Computed values

compound; space group; system; functional; remark; result; experiment
Ge₂CSi₇; Cm, #8; -; DFT-r2SCAN; -; "highest zone-centre vibration of the computed cell 730.0 cm⁻¹; energy of mixing from Ge3Si7 and C3Si7 in the Imm2 structure 90.53 meV/atom"; -
Co4Si3Ge; Im-3m; -; PET-OMat-S (machine-learned potential); -; energy of formation -0.3 eV per atom; -
TiTaSi4; C2/m; (110) surface, 6.8 Å film; DFT-r2SCAN; -; work function 3.6 eV; -
Ru4Cu3Al3; C2/m; (100) surface, 21.8 Å film; DFT-r2SCAN; -; "mean distance to the nearest neighbour 2.507 Å; distance between the film's outermost nuclei 20.34 Å; shortest distance between two atoms 2.439 Å"; -
orthorhombic SnSe; Pnma, #62; 2D sheet, number of layers: 1; DFT (LDA); doubtful; mean electron mass 0.12 electron masses; -
Hf₂N₂O; C2/m, #12; -; MACE-MPA-0 (machine-learned potential); -; volume 12 Å³ per atom; -
Sr₂VO₄; -; (001)-oriented film, approx. thickness 13 Å, Ba instead of the outermost Sr; DFT-r2SCAN; -; calculated band gap 0.0 eV; -
B₅P₃As₂; Imm2, #44; -; DFT-PBEsol; -; "calculated widest gap near the Fermi level 0.959 eV; calculated gap between filled and empty levels 0.959 eV"; -
Li₃Mg₂; C2/m, #12; -; PET-OMat-S (machine-learned potential); -; volume 21 Å³ per atom; -
Ta3AlC2; P63/mmc; Si substituting for Al, 1 in 8; MACE-MPA-0 (machine-learned potential); -; substitution energy 0.5 eV; -
SrCa₂MgPb₂ (1 0 0); Pmn2₁, #31; 7.6 Å slab; DFT-PBEsol; doubtful: the gap is so narrow that the bands may be crossed or inverted; calculated smallest direct gap 0.132 eV; -
TaNbAsP; Imm2; -; DFT-PBEsol; -; "density of states within about 0.2 eV of the Fermi level 0.152 states/eV per atom; mean Fermi velocity 3.376 10⁵ m/s"; -
YAl2N3; Cmc21; -; DFT-r2SCAN; -; "calculated widest gap near the Fermi level 2.724 eV; calculated gap between filled and empty levels 2.724 eV"; -
Zr₃SnC₄; P4̄3m, #215; -; DFT-PBEsol; -; mean electron mass 0.31 electron masses; -
MgHgSeTe; R3m, #160; -; PW91; -; "calculated widest gap near the Fermi level 0.317 eV; calculated gap between filled and empty levels 0.317 eV"; -
wurtzite MgO; P63mc; (11-20) surface, 9.9 Å film; DFT-PBEsol; -; electron affinity 2.5 eV; MgO (Fm-3m): electron affinity 1 eV
NiAgAl₂ (112̄0); R3m, #160; 7.1 Å slab; MACE-MPA-0 (machine-learned potential); -; surface energy 1.1 J/m²; -
ordered AlP₀.₅As₀.₅; Cm, #8; neutral missing arsenic atom, -3.6% equibiaxial strain in (112̄0) ∥ cubic {110}, supercell size: 36 atoms, pure elemental reservoirs; DFT (LDA); doubtful: it includes the strain energy of another functional's geometry; defect formation energy 3.4 eV; -
BaMg₄Y; P6̄m2, #187; -; DFT-PBEsol; -; density of states within about 0.4 eV of the Fermi level 0.939 states/eV per atom; -
NaLiAsPN₄; I4̄, #82; neutral missing lithium atom, 32-atom supercell, referenced to the pure elements; DFT-PBE; doubtful: it includes the strain energy of another functional's geometry; defect formation energy 4.2 eV; -
FeB-type YNi; -; -; DFT-PBE; -; density of states within about 0.2 eV of the Fermi level 0.749 states/eV per atom; -
GaAl3N4; Cm; -; DFT-PBE; -; energy of formation -1.2 eV per atom; -
ordered Si₂.₅Ge₀.₅N₄; R3̄m, #166; -; MACE-MPA-0 (machine-learned potential); -; energy of mixing from Ge3N4 and Si3N4 in the Fd-3m structure 26.04 meV/atom; -
rutile SnO₂; P4₂/mnm, #136; -; HSE06@PBE; -; calculated band gap 2.4 eV; band gap 3.6 eV (n-type)
Ge3N4; P31c; In substituting for Ge (site 2 of 2), 1 in 12; DFT-r2SCAN; doubtful: it includes the strain energy of another functional's geometry; substitution energy 3.0 eV; -
KNaTe (0 0 1); Pnma, #62; 18.8 Å slab; MS2; -; electron affinity 1.4 eV; -
chalcopyrite AgInS2; I-42d; (110) surface, 4.2 Å film; HSE06@PBE; -; calculated band gap 3.1 eV; bulk AgInS2 (chalcopyrite, I-42d): band gap 1.9 eV (298 K, low-temperature form)
InGa2Al3P6; Cm; -; GFN1-xTB (tight binding); -; highest zone-centre vibration of the computed cell 392.9 cm⁻¹; -
HfW (1 1 0); Pm3̄m, #221; 11.6 Å slab; DFT-PBEsol; -; work function 4.4 eV; -
Lu₃YO₆; Pm, #6; -; DFT-r2SCAN; doubtful: it includes the strain energy of another functional's geometry; energy of formation -4.0 eV per atom; -
In₃NPAs; P3m1, #156; tin substitutional on indium (next to 1 As and 3 P), doped with 5.56% tin; DFT-r2SCAN; -; calculated gap between filled and empty levels 0.000 eV; -
In3GaTe4; I-42m; (100) surface, 16.4 Å film; DFT-PBE; doubtful: it includes the strain energy of another functional's geometry; surface energy 0.1 J/m²; -